Calculated properties

Crystal & Symmetry & Functional & Mean distance from Bi to its 4 nearest neighbours [Å] \\
\hline
BiSnZnSb & Cc & PBEsol & 2.807 \\
Ag2Cu4BiAsSe8 & Amm2 & r2SCAN & 2.698 \\
Bi$_{2}$Sn$_{3}$Au$_{3}$Sb & P1 & r2SCAN & 2.960 \\
InGa3AsBiSb2 & Fmm2 & r2SCAN & 2.747 \\